DFT results

With r2SCAN, we obtain for the complex formed by H in an interstitial position and an O-site vacancy in cubic scandium(III) oxide (defect charge of -1) (remark: such values missed their lab check) an initial-state ΔE_B(O 1s), defective minus perfect crystal, for a single atom 3.6 Å from the defect centre (lower signed value of 2 site types there) of -0.21 eV and an initial-state O 1s core-level binding energy shift relative to the pristine crystal for an atom 3.6 Å from the defect center (higher value of 2 inequivalent site types at that distance) of -0.13 eV.